Calculated properties

With r2SCAN, we obtain for an O atom (bonded to 3 In and 1 Zn; 2.88 Å from the defect) at an O vacancy (charge +2; the missing O was bonded to 1 In, 1 Ga and 1 Zn; nearest metals In at 2.6 Å, Zn at 2.7 Å, Zn at 2.8 Å, Ga at 2.9 Å and In at 3.1 Å) in amorphous InGaZnO₄ quenched at 270 K/ps (remark: not checked against measurements; a learned potential made the glass; includes a lasting rearrangement of the glass; without the cell's charged background, about 0.2 eV higher per unit of positive charge; with the core hole its sign may differ) an initial-state chemical shift of the O 1s binding energy from its mean in the defect-free film of 0.35 eV and an initial-state contribution to the O 1s binding energy shift, referenced to the same atom with no defect present of 0.34 eV.